Relaxed structures from a DFT study of the reaction PH3(g) → PH2* + H* (dissociative adsorption) at facing atoms of two dimer rows (bare Si and bare Si) on clean Si(001)-2×1

They can include metastable forms and reference structures, such as a clean host or a free molecule. Learned potentials proposed many of the starting structures, and made any amorphous part.

A slab (H35PSi112), relaxed in r2SCAN+rVV10 with the first 64 atoms held:
148
Lattice="15.3748 0 0 0 15.3748 0 0 0 25" pbc="T T F"
H 1.922 0.789 6
H 5.766 0.789 6
H 9.609 0.789 6
H 13.453 0.789 6
H 1.922 3.055 6
H 5.766 3.055 6
H 9.609 3.055 6
H 13.453 3.055 6
H 1.922 4.633 6
H 5.766 4.633 6
H 9.609 4.633 6
H 13.453 4.633 6
H 1.922 6.899 6
H 5.766 6.899 6
H 9.609 6.899 6
H 13.453 6.899 6
H 1.922 8.476 6
H 5.766 8.476 6
H 9.609 8.476 6
H 13.453 8.476 6
H 1.922 10.742 6
H 5.766 10.742 6
H 9.609 10.742 6
H 13.453 10.742 6
H 1.922 12.32 6
H 5.766 12.32 6
H 9.609 12.32 6
H 13.453 12.32 6
H 1.922 14.586 6
H 5.766 14.586 6
H 9.609 14.586 6
H 13.453 14.586 6
Si 1.922 1.922 6.968
Si 5.766 1.922 6.968
Si 9.609 1.922 6.968
Si 13.453 1.922 6.968
Si 1.922 5.766 6.968
Si 5.766 5.766 6.968
Si 9.609 5.766 6.968
Si 13.453 5.766 6.968
Si 1.922 9.609 6.968
Si 5.766 9.609 6.968
Si 9.609 9.609 6.968
Si 13.453 9.609 6.968
Si 1.922 13.453 6.968
Si 5.766 13.453 6.968
Si 9.609 13.453 6.968
Si 13.453 13.453 6.968
Si 0 1.922 8.327
Si 3.844 1.922 8.327
Si 7.687 1.922 8.327
Si 11.531 1.922 8.327
Si 0 5.766 8.327
Si 3.844 5.766 8.327
Si 7.687 5.766 8.327
Si 11.531 5.766 8.327
Si 0 9.609 8.327
Si 3.844 9.609 8.327
Si 7.687 9.609 8.327
Si 11.531 9.609 8.327
Si 0 13.453 8.327
Si 3.844 13.453 8.327
Si 7.687 13.453 8.327
Si 11.531 13.453 8.327
Si 3.908 0 9.681
Si 7.672 0 9.684
Si 11.591 0 9.685
Si 15.355 0 9.686
Si 3.86 3.844 9.685
Si 7.629 3.844 9.683
Si 11.55 3.842 9.684
Si 15.309 3.844 9.684
Si 3.907 7.687 9.679
Si 7.673 7.687 9.683
Si 11.596 7.687 9.68
Si 15.355 7.687 9.685
Si 3.86 11.531 9.685
Si 7.629 11.53 9.683
Si 11.551 11.533 9.684
Si 15.309 11.531 9.684
Si 1.952 0 10.938
Si 9.636 0 10.947
Si 1.889 3.844 10.942
Si 9.586 3.843 10.943
Si 1.952 7.688 10.934
Si 9.642 7.687 10.937
Si 1.889 11.53 10.942
Si 9.586 11.531 10.943
Si 5.795 0 11.139
Si 13.478 0 11.145
Si 5.739 3.843 11.137
Si 13.423 3.846 11.147
Si 5.792 7.687 11.134
Si 13.479 7.688 11.144
Si 5.739 11.531 11.137
Si 13.423 11.529 11.147
Si 1.92 1.92 12.268
Si 9.606 1.922 12.272
Si 1.92 5.77 12.265
Si 9.612 5.763 12.257
Si 1.92 9.605 12.266
Si 9.612 9.611 12.258
Si 1.92 13.453 12.267
Si 9.605 13.452 12.272
Si 5.766 1.923 12.545
Si 5.769 5.767 12.541
Si 5.769 9.608 12.541
Si 5.766 13.452 12.546
Si 13.446 1.921 12.556
Si 13.438 5.769 12.557
Si 13.438 9.606 12.557
Si 13.446 13.454 12.557
Si 3.741 1.813 13.798
Si 11.415 1.82 13.811
Si 0.104 2.024 13.804
Si 7.787 2.032 13.806
Si 0.102 5.662 13.802
Si 7.815 5.676 13.756
Si 3.742 5.874 13.793
Si 11.407 5.892 13.814
Si 3.742 9.503 13.794
Si 11.408 9.485 13.814
Si 0.102 9.711 13.803
Si 7.814 9.698 13.757
Si 0.106 13.349 13.804
Si 7.787 13.342 13.806
Si 3.74 13.563 13.798
Si 11.415 13.557 13.81
Si 1 -0.001 14.539
Si 8.663 -0.001 14.543
Si 2.859 3.844 14.529
Si 10.531 3.858 14.525
Si 2.858 11.532 14.529
Si 10.53 11.519 14.524
Si 0.988 7.687 14.551
Si 8.548 7.687 14.758
Si 8.307 3.866 15.233
Si 8.306 11.508 15.234
Si 3.226 0.001 15.263
Si 10.883 0.001 15.257
Si 0.636 3.844 15.251
Si 3.228 7.688 15.26
Si 10.906 7.688 15.323
Si 0.636 11.53 15.254
H 6.045 7.687 16.684
P 7.457 7.684 16.771
H 7.709 6.584 17.61
H 7.712 8.779 17.617
